DFT results

Ca3 Ni6 Zn2 [Im-3m, no. 229] was studied in DFT-r2SCAN, where its elastic shear modulus equals 45.7 GPa, its Young's modulus equals 117 GPa, its Poisson ratio (ν) equals 0.28, its density equals 5.79 g/cm³, its inverse volume compressibility equals 87.3 GPa and its universal anisotropy equals 0.27. Within DFT-r2SCAN, H3 Na1 O3 Zn1 [P4_2bc, no. 106] is found to have an elastic shear modulus of 20.1 GPa, a Young's modulus of 51.9 GPa, a Poisson ratio (ν) of 0.29, a density of 3.05 g/cm³, an inverse volume compressibility of 38.8 GPa and a universal anisotropy of 0.36. Within r2SCAN+rVV10, Co1 Te2 Y6 [Amm2, no. 38] is found to have an elastic shear modulus of 35.1 GPa, a Young's modulus of 87.9 GPa, a Poisson ratio (ν) of 0.25, a density of 5.89 g/cm³, an inverse volume compressibility of 59.3 GPa and a universal anisotropy of 0.60. Within r2SCAN+rVV10, Hf1 Se4 Te1 [P2/m, no. 10] is found to have an elastic shear modulus of 20.9 GPa, a Young's modulus of 51.4 GPa, a Poisson ratio (ν) of 0.23, a density of 6.43 g/cm³, an inverse volume compressibility of 25.8 GPa and a universal anisotropy of 3.7.